Simulation summary

Mn3Cd3O8 in C2/m (+0.75% uniaxial deformation along [010]) was studied in GGA-PBEsol, where its largest atomic spin magnetic moment equals 3.598 μB, its total energy per atom referenced to zero strain equals 0.087 meV atom⁻¹ and its uniaxial stress σ (positive in tension) equals 0.413 GPa.

Within PET-OMat-S (machine-learned potential), BaAl2ZrO6 in P4/mmm is found to have a G_VRH of 114.5 GPa, an E_VRH of 284.6 GPa, a C11 of 297.7 GPa, a C12 of 159.6 GPa, a C13 of 107.2 GPa and a C33 of 315.4 GPa.

Ga2SeS in Pmn21 was studied in GW (G0W0 from PBE), where its calculated electronic band gap equals 2.51 eV.

A-Gd2O3 (-1% (0001) biaxial strain) was studied in GGA-PBEsol, where its calculated electronic band gap equals 3.01 eV. In experiments on unstrained Gd2O3 (Ia-3), the band gap is 5.2 eV.

Within PET-OMat-S (machine-learned potential), TiRuNiSi2 in I-4m2 is found to have a C44 of 53.92 GPa, a Poisson's ratio ν_H in the Hill approximation of 0.346, a polycrystalline longitudinal sound velocity of 6.403 km/s, an aggregate shear-wave velocity V_S of 3.106 km/s and a θ_D from elastic constants of 430.3 K.

GdAu4C4 in P42/nnm was studied in PBE+U, where its net magnetic moment μ equals 0.83 μB/atom.

Within DFT-LDA, SnSiO4 in I41md is found to have an effective mass of electrons of 0.30 mₑ.

Within GGA-PBEsol, Ti2Si3C5 in P3m1 (pressure: 8 GPa) is found to have a m_h* (harmonic average over directions) of 1.502 mₑ.

Within PET-OMat-S (machine-learned potential), TiGe2 in P6/mmm is found to have a total-energy difference E − E_Immm of 180.0 meV atom⁻¹.

Within HSE, Au2Al2Se3Te in C2 is found to have a calculated minimum direct energy gap of 1.723 eV.

Within rSCAN, LuGaAl2O6 in Cm is found to have an effective mass of electrons of 0.37 mₑ.

Within DFT-LDA, Na2TaNbO6 in R3 (+2% (0001) biaxial strain) (remark: doubtful) is found to have an effective mass of electrons of 2.87 mₑ.

ZrCl4 in P2/c (uniaxial [010] strain of -4.5%, laterally clamped) was studied in PBE0@PBE, where its calculated minimum direct energy gap equals 5.789 eV.

K2SeBr6 in Fm-3m was studied in r²SCAN, where its lattice constant a equals 10.49 Å, its crystallographic density D_x equals 3.662 g/cm³, its average nearest-neighbor distance ⟨d_NN⟩ equals 2.830 Å, its minimum first-shell coordination distance d_min of K equals 3.709 Å and its longest K bond length in the first coordination shell equals 3.709 Å. Experiment gives it a = 10.36 Å (K2PtCl6 type).

Within PBE+U, LiTaF3 in R-3 (remark: doubtful) is found to have a m_h* (harmonic average over directions) of 0.216 mₑ.

Within DFT-LDA, Al3Ta3N8 in P-6 (pressure: 5 GPa) is found to have a volume change of -2.969 %.

Within GGA-PBE, HfNbN2 in P3m1 (remark: doubtful: it includes the strain energy of another functional's geometry) is found to have an E_form of -0.97 eV/atom.

Within PET-OMAD-S (machine-learned potential), Mg14SiBi in Amm2 (+1.5% (001) biaxial strain) is found to have an atomic volume of 22.7 Å³ per atom.

Within PET-OMat-S (machine-learned potential), InGaN2 in P4/mmm is found to have a C44 of 142.6 GPa.

Fe5Co4Pd in P4/mmm ((001) plane strained biaxially by +1%, remaining dimensions unchanged) was studied in GGA-PBEsol, where its N(E) within ~0.2 eV of E_F equals 0.762 states/eV per atom, its electron spin polarization in an energy window around E_F equals -64.24 %, its largest atomic spin magnetic moment equals 2.871 μB and its avg. in-plane stress (+ = tension) equals 4.365 GPa.

Within GGA-PBE, Cu2AlGaS4 in I-4 (-1% (001) biaxial strain) (remark: doubtful) is found to have an orientationally averaged electronic relative permittivity ε_r,∞ of 7.607 and a long-wavelength index of refraction (isotropic average) of 2.758.

Within r²SCAN, a sheet of TiSnSSe3 (+3% uniaxial strain along a shortest lattice vector) is found to have a N(E) within ~0.2 eV of E_F of 0.184 states/eV per atom, a total energy per atom referenced to zero strain of 5.266 meV atom⁻¹ and an in-plane uniaxial stress (+ tensile, − compressive) of 1.429 N/m.

Within r2SCAN+rVV10, hexagonal Y2O3 in P-3m1 (remark: doubtful: it includes the strain energy of another functional's geometry) is found to have a total-energy difference E − E_Ia-3 of 42.73 meV atom⁻¹.

Within GGA-PBEsol, Li3CaGaTe4 in P-43m (remark: without LO-TO splitting) is found to have a highest-frequency Γ mode without LO–TO splitting of 391 cm-1.

Within revPBE, 4H-Ag (P63/mmc symmetry prior to optimization) is found to have a N(E) within ~0.2 eV of E_F of 0.268 states/eV per atom and an average electron speed at the Fermi level of 13.81 10⁵ m/s.

Within GGA-PBE, Hf3NbO8 in Pmm2 (remark: doubtful) is found to have a N(E) within ~0.4 eV of E_F of 0.303 states/eV per atom.

Within r²SCAN, Mn2PtZn in P4/mmm is found to have a N(E) within ~0.4 eV of E_F of 0.454 states/eV per atom and a largest atomic spin magnetic moment of 4.072 μB.

HfGeO4 in Cmmm was studied in HSE03, where its calculated electronic band gap equals 3.14 eV.

Within GGA-PBEsol, HfZr2TaN4 in P3m1 (-1.5% (0001) biaxial strain) is found to have a N(E) within ~0.4 eV of E_F of 0.325 states/eV per atom.

O1-NiO2 ((0001) plane strained biaxially by +1%, remaining dimensions unchanged) was studied in PBE+D3(BJ), where its wavenumber of the lowest-lying optical phonon at the Brillouin zone centre (negative if imaginary) equals 473.3 cm-1.

BaSrTi2O6 in Fm-3m was studied in rigid-ion Morse (force field), where its wavenumber of the lowest-lying optical phonon at the Brillouin zone centre (negative if imaginary) equals 131.6 cm-1.

Within rSCAN, In3NSb2 in P3m1 (in the unit cell of In3NAs2) is found to have a N(E) within ~0.2 eV of E_F of 0.172 states/eV per atom.